Simulation summary

## α-Al2O3, chromium atom occupying an aluminum lattice site (CrAl), defect charge 0, electron spin 3/2, point symmetry ~C3
PBEsol on HSE06 geometries results
net spin on all the Al atoms: 0.04 electrons
net spin on all the Cr atoms: 2.74 electrons
net spin on all the O atoms: 0.22 electrons